At the r2SCAN ΔSCF on r2SCAN+rVV10 geometries level, a Ta atom (in C16H40N4Ta, which has no bond to the surface; bonded to 4 N) of reacted Ta(NtBu)(NEt2)3 (turned into C16H40N4Ta (with H from the slab, with no bond to the surface)) on Ru(0001) surface with a monolayer of hydrogen adsorbed at fcc hollow sites (coverage 0.63 × 10¹⁴ cm⁻²) (remark: not checked against measurements; other products may be lower; less sure for a transition metal in a compound) shows an initial-state part of the Ta 4f7/2 shift (relative to Ta bonded to 4 N in gaseous Ta(NtBu)(NEt2)3, after adding the adsorbate-free surface's work function) of 2.46 eV.